formula & space group & theory & density of states within about 0.2 eV of the Fermi level [states/eV per atom] \\
\hline
tetragonal Sr$_{2}$TiNbO$_{6}$ & P4/mmm, #123 & r2SCAN+rVV10 & 0.203 \\